Simulation summary

| compound | symmetry | method | result |
|---|---|---|---|
| hexagonal Bi2Ti2Po2S3 | P-6m2, hexagonal | DFT-LDA | volume 23.0 Å³ per atom |
| monoclinic Li2BiInS4 | C2/c, monoclinic | r2SCAN meta-GGA | static dielectric constant 64.4 |